Calculated properties

CsNa$_{2}$CrO$_{4}$ (I$\bar{4}$2m) by r2SCAN+U => conduction-band effective mass 5.00 m_0
LiNpNSe (R$\bar{3}$m) by DFT (r2SCAN) => conduction-band effective mass 3.50 m_0
K2PbI2F2 (I4/mmm) by r2SCAN+rVV10 => conduction-band effective mass 0.76 m_0
MnAl$_{2}$Po$_{4}$ (I$\bar{4}$2m) by r2SCAN+rVV10 => conduction-band effective mass 0.13 m_0
BaPaO$_{3}$ (Pm$\bar{3}$m) by DFT (r2SCAN) => conduction-band effective mass 0.61 m_0
Fr$_{2}$AgInF$_{6}$ (Fm$\bar{3}$m) by DFT (r2SCAN) => conduction-band effective mass 0.41 m_0
Na3Ca2NpS6 (C2/m) by DFT (r2SCAN) => conduction-band effective mass 3.70 m_0
Na2BCl5 (Cm) by r2SCAN+rVV10 => conduction-band effective mass 13.00 m_0
Cs$_{2}$CuNbS$_{4}$ (Fddd) by r2SCAN+rVV10 => conduction-band effective mass 1.80 m_0
LaMg$_{2}$VN$_{4}$ (Pmn2$_{1}$) by DFT (r2SCAN) => conduction-band effective mass 2.70 m_0
K$_{2}$ZrGe$_{2}$O$_{7}$ (C2/c) by DFT (r2SCAN) => conduction-band effective mass 0.52 m_0
Pb$_{3}$Bi$_{2}$Po$_{2}$S$_{4}$ (R$\bar{3}$m) by r2SCAN+rVV10 => conduction-band effective mass 0.12 m_0
TlZnSbCl₆ (#149) by r2SCAN+rVV10 => conduction-band effective mass 1.10 m_0
Sr$_{2}$Ti$_{6}$O$_{11}$N$_{2}$ (Cm) by DFT (r2SCAN) => conduction-band effective mass 3.90 m_0
bismuth oxide iodate (Pca2$_{1}$) by r2SCAN+rVV10 => conduction-band effective mass 0.49 m_0
CaCdAsH (R$\bar{3}$m) by DFT (r2SCAN) => conduction-band effective mass 0.57 m_0
KCo$_{2}$PdCl$_{8}$ (P$\bar{1}$) by r2SCAN+U+rVV10 => conduction-band effective mass 10.00 m_0
Cs3Er(AsO4)2 (P-3m1) by DFT (r2SCAN) => conduction-band effective mass 0.44 m_0
K$_{3}$AgCo$_{2}$Br$_{8}$ (P$\bar{3}$m1) by r2SCAN+U+rVV10 => conduction-band effective mass 9.10 m_0
RbAtF$_{2}$ (R$\bar{3}$m) by DFT (r2SCAN) => conduction-band effective mass 0.86 m_0
RbAuZrS$_{3}$ (P2$_{1}$/m) by r2SCAN+rVV10 => conduction-band effective mass 1.10 m_0
ZnO (Pbca) by DFT (r2SCAN) => conduction-band effective mass 0.22 m_0 [measured: ZnO (P63mc): electron mass 0.27 m_e (mean value)]
InHfF$_{5}$ (Immm) by r2SCAN+rVV10 => conduction-band effective mass 0.60 m_0
arsenic pentaselenide (Fdd2) by r2SCAN+rVV10 => conduction-band effective mass 1.00 m_0
C$_{12}$H$_{13}$NO$_{4}$ (P$\bar{1}$) by r2SCAN+rVV10 => conduction-band effective mass 2.50 m_0
Ba$_{2}$Zn$_{2}$P$_{3}$ (C2/m) by r2SCAN+rVV10 => conduction-band effective mass 0.48 m_0
Cs$_{2}$NaTi$_{3}$F$_{12}$ (R$\bar{3}$m) by r2SCAN+U => conduction-band effective mass 12.00 m_0
Hg$_{3}$VTe$_{2}$F$_{6}$ (C2/m) by r2SCAN+U => conduction-band effective mass 8.50 m_0
minrecordite CaZn(CO$_{3}$)$_{2}$ by DFT (r2SCAN) => conduction-band effective mass 1.00 m_0
Ra$_{3}$SrZn$_{2}$W$_{2}$O$_{12}$ (R3m) by DFT (r2SCAN) => conduction-band effective mass 1.60 m_0
BiSBr (Pnma) by r2SCAN+rVV10 => conduction-band effective mass 0.62 m_0
cesium triborate (P2$_{1}$2$_{1}$2$_{1}$) by DFT (r2SCAN) => conduction-band effective mass 0.56 m_0